DFT results

[optB86b-vdW] MnW5 in Cmmm, no spin: density of states within about 0.4 eV of the Fermi energy = 0.915 states/eV per atom
[DFT-r2SCAN] ordered Ba₀.₇₅Sr₀.₂₅PdTe in C2, (010) plane strained biaxially by -0.75%: calculated band gap = 0.54 eV
[rev-vdW-DF2] SiSe in Fm-3m: θ_D^el = 397.0 K
[DFT-HSE06] Pd2Te3 in R-3m: density of states within about 0.2 eV of the Fermi energy = 0.294 states/eV per atom